DFT results

Task: estimate the HSE06 result for a neutral Ni-on-As antisite in NiBiAsO5 [P-1] (32-atom cell, from the pure elements).
Answer: defect formation energy 5.3 eV

Q: What does PET-OMat-S (machine-learned potential) give for Ti4PdAu [P4/mmm, tetragonal]?
A: The shear modulus (Hill average) is 40.94 GPa, the Young's modulus (Hill average) is 111.2 GPa, the elastic constant C11 is 188.5 GPa, the elastic constant C12 is 83.77 GPa, the elastic constant C13 is 125.3 GPa and the elastic constant C33 is 136.0 GPa.